According to r2SCAN+rVV10, La4GeBiN (Cmcm, No. 63) has a total spin magnetic moment with spin-orbit coupling of 1.38 μB per formula unit. According to DFT-r2SCAN, Hf4VSn (C2/c) has a total spin magnetic moment with spin-orbit coupling of 0.20 μB per formula unit. According to DFT-r2SCAN, Sb2(PO4)3 (R-3) has a total spin magnetic moment with spin-orbit coupling of 1.00 μB per formula unit. According to r2SCAN+U, HfV3O9 (Cc, No. 9) has a total spin magnetic moment with spin-orbit coupling of 1.00 μB per formula unit. At the DFT-r2SCAN level, La2Rh4Bi3Sb (P-4m2, No. 115) shows a total spin magnetic moment with spin-orbit coupling of 0.92 μB per formula unit. At the DFT-r2SCAN level, ZrTa3Ru4 (Pmmm) shows a total spin magnetic moment with spin-orbit coupling of 1.22 μB per formula unit. At the DFT-r2SCAN level, ThFe5P3 (Pnma) shows a total spin magnetic moment with spin-orbit coupling of 11.93 μB per formula unit. At the DFT-r2SCAN level, BaPa4O10 (R-3m, No. 166) shows a total spin magnetic moment with spin-orbit coupling of 1.18 μB per formula unit. At the r2SCAN+rVV10 level, Ba6Sb2PSe (P21/c, No. 14) shows a total spin magnetic moment with spin-orbit coupling of 0.96 μB per formula unit. According to r2SCAN+U, Bi17W3O34 (P1, No. 1) has a total spin magnetic moment with spin-orbit coupling of 0.96 μB per formula unit. According to r2SCAN+rVV10, Y4IrCl5 (C2/m) has a total spin magnetic moment with spin-orbit coupling of 0.70 μB per formula unit. At the r2SCAN+U level, La3Np2O10 (P-1) shows a total spin magnetic moment with spin-orbit coupling of 2.81 μB per formula unit. At the r2SCAN+U level, W2O2(PO4)(P2O7) (P-1, No. 2) shows a total spin magnetic moment with spin-orbit coupling of 0.98 μB per formula unit. According to DFT-r2SCAN, Sr2NiIr3Si4 (P-4m2, No. 115) has a total spin magnetic moment with spin-orbit coupling of 0.14 μB per formula unit. At the DFT-r2SCAN level, Cs2LaU3O12 (R-3m) shows a total spin magnetic moment with spin-orbit coupling of 0.00 μB per formula unit. According to r2SCAN+U, CsK4Pu3O12 (C2/m) has a total spin magnetic moment with spin-orbit coupling of 2.82 μB per formula unit.